DFT results

monoclinic Ti2Te3 [C2/m, No. 12] was studied in r²SCAN, where its average DOS within approximately ±0.2 eV of the Fermi level equals 0.716 states/eV per atom.

A (0001) slab of hexagonal Mn (manganese) [P63/mmc, No. 194] (5.9 Å film) was studied in r²SCAN, where its average DOS within approximately ±0.2 eV of the Fermi level equals 1.618 states/eV per atom.